Computed values

Calculations on a (110)-oriented fcc copper surface (3.8 Å thick) with CHGNet 0.3.0 (machine-learned potential) yield a surface energy per unit area of 1.20 J m-2. Experimentally, Cu (Fm-3m) has a mean surface energy of 1.65 J/m².